C2H2/Rh(211); RPBE//rev-vdW-DF2 (remark: the same calculation in rev-vdW-DF2 missed its lab check on binding energies); adsorption Gibbs free energy ΔG_ads(T, p) at T = 200 °C and p = 10 Pa, harmonic approximation: -1.00 eV; adsorption Gibbs free energy ΔG_ads(T, p) at T = 300 °C and p = 10 Pa, harmonic approximation: -0.74 eV; adsorption Gibbs free energy ΔG_ads(T, p) at T = 400 °C and p = 10 Pa, harmonic approximation: -0.48 eV
amorphous 1:1:2 indium-gallium-zinc oxide, O atom (bonded to 2 Ga and 1 Zn; 3.13 Å from the defect) at interstitial H (charge +1; as a hydroxyl; nearest metals Ga at 2.4 Å, Zn at 2.6 Å, Zn at 2.8 Å, Ga at 2.8 Å and In at 3.0 Å); r²SCAN (remark: not checked against measurements; a learned potential made the glass; without the cell's charged background, about 0.2 eV higher per unit of positive charge; with the core hole its sign may differ); O 1s binding energy shift without final-state effects, relative to the O average in the defect-free film: -0.18 eV; defect-induced initial-state shift in the O 1s binding energy of the same atom: 0.06 eV
alumina (Al2O3), knocked-on oxygen atom, corundum structure, bonded to 4 Al, 190-atom cell at 0 K, kicked along [-0.77 -0.23 1 0.05], 53° from pointing at a bonded neighbour, on a line that passes 0.6 Å from the O atom 2.5 Å ahead, one trajectory after a recoil of 24.8 eV; r2SCAN molecular dynamics; potential energy relative to the perfect crystal at 27.83 fs: 17.26 eV; potential energy relative to the perfect crystal at 42.07 fs: 18.92 eV; potential energy relative to the perfect crystal at 63.65 fs: 19.45 eV; potential energy relative to the perfect crystal at 92.97 fs: 17.88 eV; potential energy relative to the perfect crystal at 139.11 fs: 17.34 eV; potential energy relative to the perfect crystal at 210.23 fs: 15.64 eV
splitting of CH3NH* into CH3* and NH* on the tetragonal MoSi2(112) surface with silicon as the outermost layer; RPBE//rev-vdW-DF2 (remark: not checked against measurements); energy of reaction with all species adsorbed separately: -0.64 eV
amorphous 3:1:1 indium-gallium-zinc oxide, O atom (neighbours Zn at 1.86 Å (which has 3 O), Zn at 1.93 Å (4 O), Zn at 1.94 Å (4 O); 3.38 Å from the defect) at an O vacancy holding one H (charge -1; as H on metal; the missing O was bonded to 2 In and 1 Zn; nearest metals Ga at 1.1 Å, Zn at 1.8 Å, Zn at 2.0 Å, In at 3.3 Å and Zn at 3.4 Å); r²SCAN (remark: not checked against measurements; a learned potential made the glass; it may ionize in a larger cell; metals trap two of the electrons, and in HSE06 such forms are almost never as stable as charge +1; without the cell's charged background, about 0.2 eV higher per unit of positive charge; with the core hole its sign may differ); O 1s binding energy shift without final-state effects, relative to the O average in the defect-free film: -0.47 eV; defect-induced initial-state shift in the O 1s binding energy of the same atom: -0.85 eV
hydrogenated amorphous silicon carbonitride (SiCN:H) with 21% H (modelled as Si46N32C26H28), reaction Si-H + HF → Si-F + H2 of one molecule with one Si-H bond, at one 1.49 Å bond picked as typical, with the attacked Si bonded to H at 1.49, N at 1.87, C at 1.88 and C at 1.98 Å, and the leaving H to 1 Si; transition-state theory on r2SCAN+rVV10 (remark: not checked against measurements; the glass is a bond-switching model; this glass's gap and easiest reactions may be those of defects; may be several orders of magnitude too high; no tunnelling or back reaction); log₁₀ k (k in s⁻¹, from the reactant complex, 25 °C): -12.7; log10(r/s⁻¹) for the per-bond rate r at 25 °C and an equilibrium gas pressure of 1 bar: -12.8
initially bare Cu(111), after adding 9.1 Cl per nm², one impact of a neutral 25 eV Ar atom, incident along the normal, aimed at a point 0.1 Å from the middle of the widest gap between the top atoms, on a line that passes 0.09 Å from Cu 0.5 Å below the top and 1.39 Å from Cu 2.5 Å below the top, slab at 0 K, at the moment of the greatest force on the projectile; r2SCAN+rVV10 on r2SCAN geometries (remark: not checked against measurements; one trajectory, not a mean); potential energy referenced to the undisturbed surface and a distant projectile: 16.14 eV
epsilon-NiIn (P6/mmm); r²SCAN; unit-cell parameter a: 5.218 Å; lattice constant c: 4.332 Å; vs observed: a = 5.2, c = 4.34 Å (ε, B35, phase stable below 840 C)
gaseous SbF, name: antimony monofluoride; r2SCAN-D4//ωB97X-D3(BJ) (remark: not checked against measurements); VIE: 8.78 eV; adiabatic ionization potential: 8.73 eV; vertical electron affinity: 1.15 eV; EA_adiab: 1.23 eV; vertical detachment energy (VDE) of the anion: 1.29 eV
silicon (001) (clean, 2x1 reconstruction), gain peak (mostly the symmetric B-H stretch of BH2 bonded to two Ge) in the infrared difference spectrum (after less before, reacting groups only, field normal to the surface, 20 cm-1 line width) of the step BH3(g) → BH2* + H* (at the two atoms of one dimer (bare Ge and bare Ge)), 2.4 nm² cell; r2SCAN+rVV10 (remark: the product may have lower forms); harmonic frequency ω: 2514 cm-1
H atom loss from gaseous MnH(CO)3 to form Mn(CO)3; B2GP-PLYP-D3(BJ)//ωB97X-D3(BJ) (remark: not checked against measurements; a ground state's spin is unsure; spin-contaminated); bond dissociation energy at 0 K: 2.66 eV
O-site F dopant in amorphous InGaZnO (In/Ga/Zn = 1/3/6), Fermi level at the conduction band minimum, against ½F2 and ½O2; HSE06 (remark: a learned potential made the glass; not checked against measurements; some of its traps are shallow in r2SCAN, and may ionise in a larger cell); SD of E_form over sites (charge state -1): 0.38 eV
gas-phase reaction MoCl5(NH2) → MoCl5 + NH2; PBE0-D3(BJ); Mo-N bond length to the leaving ligand in the reactant: 1.928 Å; sum of Wiberg-Mayer bond orders to the leaving ligand: 1.18; compliance-based force constant of the bond that breaks: 316 N/m; total Bader charge of the departing ligand in the reactant complex: -0.21 e; non-ZPE-corrected dissociation energy to fragments in their unrelaxed geometries: 250 kJ/mol
amorphous SiO2 with 4.1 OH per nm², dimethylbis(methylcyclopentadienyl)hafnium adsorbed on a full inhibitor layer of acetic acid (bound by AcOH + OH* → C2H3O2* + H2O; 3.4 per nm²), less one molecule per cell,, 1.45 nm² cell, gas at 10 Pa; transition-state theory on r2SCAN+rVV10 (remark: not checked against measurements; one patch of a glass that a learned potential made; the slab has a lower form; with estimated vibrations); log₁₀ of the equilibrium fractional surface coverage of the undissociated molecule at 250 °C, reactions excluded: -7.7
bare monoclinic WO3(001) substrate, ordered monolayer of the amine C8H19N (R-NH2 → RNH2*, R = octyl), 1.84 molecules per nm², 1 per cell; optB88-vdW on rev-vdW-DF2 geometries (remark: not checked against measurements); per-molecule reaction energy ΔE_r (from the uncoated surface and gaseous reactant, ΔE_r < 0 favorable): -2.44 eV
NbIr (P4/mmm), r2SCAN structure; PBEsol (remark: the lattice has imaginary phonons at 295 K in one or more functionals); a-axis ρ₀λ figure of merit in the constant-mean-free-path approximation: 5.67 ×10⁻¹⁶ Ω m²; resistivity–mean free path product for transport along c, constant-λ approximation: 6.18 ×10⁻¹⁶ Ω m²; ρλ product (constant mean free path, from the direction-averaged conductivity): 5.83 ×10⁻¹⁶ Ω m²
the aqueous cleavage of the Si-N bond of Si(NH2)3-NHSi(NH2)3 (a cluster model of silicon nitride) by F⁻, 3 further explicit waters, etchant at 1 mol/L, associative path; LC-ωPBE-D3(BJ)/SMD//B3LYP-D4 (remark: this method missed its lab check; the change with temperature is unreliable; ωB97M-V's Si-N barriers are far below those from measured etch rates); log₁₀(k_TST/s⁻¹) per bond (80 °C, [etchant] = 1 M): -1.1
the gas-phase dissociative electron attachment e⁻ + WS3 → WS2 + S⁻; B2GP-PLYP-D3(BJ)//ωB97X-D3(BJ) (remark: not checked against measurements; a ground state's spin is unsure); thermodynamic threshold energy at 0 K: 3.15 eV
gas-phase dissociative electron attachment e⁻ + ZrMeF3 → ZrMeF2 + F⁻; PBE0-D3(BJ)//ωB97X-D3(BJ) (remark: not checked against measurements); thermodynamic threshold energy at 0 K: 3.49 eV
OSiO adspecies on the Si-terminated (011) surface of IrSi (cell axes b < a < c); rev-vdW-DF2; net QTAIM charge on the adsorbate: -1.08 e; ΔWF on adsorption, 1.57 nm² per adsorbate: 0.27 eV; highest harmonic vibrational frequency of the adsorbate: 740 cm-1
gaseous W(OMe)3, name: trimethoxotungsten; binary-encounter-Bethe (BEB) theory on Hartree-Fock orbitals with an ωB97M-V threshold (remark: not checked against measurements; Hartree-Fock's electronic state may differ from DFT's); Maxwellian-averaged ionization rate coefficient at an electron temperature of 2 eV: 1.2e-15 m³/s; Maxwellian-averaged ionization rate coefficient at an electron temperature of 3 eV: 6.1e-15 m³/s; Maxwellian-averaged ionization rate coefficient at an electron temperature of 5 eV: 2.9e-14 m³/s; Maxwellian-averaged ionization rate coefficient at an electron temperature of 10 eV: 1.3e-13 m³/s
e + TeOBr → O + TeBr+ + 2e (dissociative ionization, gas phase); r2SCAN-D4//ωB97X-D3(BJ) (remark: not checked against measurements); thermodynamic threshold energy at 0 K: 12.39 eV
a free-standing (100) film of 6 cation layers cut from rutile (P42/mnm) SnO2, in-plane lattice relaxed, with areas as cut, bare; PBEsol on r2SCAN+rVV10 geometries (remark: not checked against measurements); E_surf (mean of both faces): 1.24 J m-2; relative energy with respect to the bulk rutile phase (P42/mnm): 391.0 meV per cation; magnitude of the vacuum-level offset between the two faces: 0.00 eV
AlMe2Cl adsorbed on GaN(0001), with three F for every four top Ga atoms, coverage 0.95 per nm², intact; HSE06-D3//r2SCAN+rVV10 (remark: not checked against measurements; the slab has an unscreened polarization field; at best metastable, as a reacted form is lower in r2SCAN+rVV10; a bond of the surface opens); adsorption energy relative to half a free dimethylaluminium chloride molecule, [AlMe2Cl]2: -2.74 eV
hydroxylated monoclinic ZrO2 (-111) surface with a bridging OH density of 4.5 nm⁻², reaction BuPO3H2 → O2P(OH)Bu* + H* (by O-H scission; BuPO3H2 = butylphosphonic acid), 1.33 nm² cell, gas at 10 Pa; transition-state theory on ωB97M-V//r2SCAN+rVV10 (remark: r2SCAN+rVV10 missed its lab check on sticking probabilities; a lower path may exist; includes a rearrangement of the surface; the product can fall back, so it assumes a further step that takes 1 s; the product is barely a minimum); log10 of the net turnover frequency in s⁻¹ at 150 °C, neglecting competing reactions: 0.1; log10 of the net turnover frequency in s⁻¹ at 250 °C, neglecting competing reactions: 0.1; log10 of the net turnover frequency in s⁻¹ at 350 °C, neglecting competing reactions: 0.1; log10 of the net turnover frequency in s⁻¹ at 450 °C, neglecting competing reactions: 0.0
bare monoclinic HfO2(001), ordered monolayer of the thiol C2H6S (R-SH → RS* + H*, R = ethyl, H* on a surface anion), 2.53 molecules per nm², 2 per cell; rev-vdW-DF2 (remark: not checked against measurements); per-molecule reaction energy ΔE_r (from the uncoated surface and gaseous reactant, ΔE_r < 0 favorable): -1.77 eV; SAM formation energy per area vs the unfunctionalized surface and gas-phase precursor (favorable when negative): -4.5 eV/nm²
underdense amorphous InGaZnO4 of density 5.24 g/cm³, O atom (of a hydroxyl; neighbours In at 2.02 Å (which has 4 O), In at 2.12 Å (5 O); H at 0.996 Å; 1.0 Å from the defect) at interstitial H (charge +1; as a hydroxyl; nearest metals Zn at 2.4 Å, In at 2.5 Å, In at 2.7 Å, In at 2.7 Å and Zn at 3.6 Å); HSE06 on r2SCAN geometries (remark: such values missed their lab check; a learned potential made the glass); C_Q(¹⁷O): 7.18 MHz; EFG tensor asymmetry: 0.28
atomic Kr (one atom) on free-standing graphene with a single-ring hexavacancy lined by 6 N atoms in place of its rim carbons; rev-vdW-DF2 on r2SCAN+rVV10 geometries (remark: r2SCAN+rVV10 missed its lab check on the few such cases measured); adsorption energy at the physisorption minimum (negative for binding): -0.176 eV
P impurity in the Σ19 (116)[1-10] symmetric tilt boundary of bcc molybdenum, substituting for Mo, 1.63 solute atoms per nm²; r2SCAN + Landauer transport (remark: this method missed its lab check on pure metals' clean boundaries; may not be converged); solute-induced increase in specific grain boundary resistance: 0.053 fΩ m²; specific resistance: 0.903 fΩ m²; mean probability of electron backscattering at the interface: 52.7 %; specific Landauer conductance (per unit area): 0.5834 ×10¹⁵ S/m²
gas-phase dissociative electron attachment e⁻ + Cu(NH2)(acac) → Cu(NH2) + acac⁻, acac: acetylacetonato; r2SCAN-D4//ωB97X-D3(BJ) (remark: not checked against measurements; the double hybrid and the other functionals disagree); thermodynamic threshold energy at 0 K: 0.93 eV
BaNb7O9 (P4/mmm), r2SCAN structure; r2SCAN + SOC; ballistic-limit conductance per cross-sectional area, current crossing the (001) plane: 0.123 ×10¹⁵ S/m²; ballistic-limit conductance per cross-sectional area, current crossing the (100) plane: 0.333 ×10¹⁵ S/m²; ballistic-limit conductance per cross-sectional area, current crossing the (110) plane: 0.317 ×10¹⁵ S/m²; ballistic-limit conductance per cross-sectional area, current crossing the (101) plane: 0.317 ×10¹⁵ S/m²; ballistic-limit conductance per cross-sectional area, current crossing the (111) plane: 0.311 ×10¹⁵ S/m²
gas-phase reaction Zr(N(CH3)2)4 + cyclo[NHSiH2NHSiH2] → Zr(NHSiH2NHSiH2N(CH3)2)(N(CH3)2)3, second reactant: a molecular model of a silazane ring of two Si; surface modeled: silicon nitride; r2SCAN-D4//ωB97X-D3(BJ) (remark: not checked against measurements; a structure keeps a stray imaginary mode); singlet TS enthalpy at 298 K with respect to the isolated reactants (step 2 of 2): -68.0 kJ/mol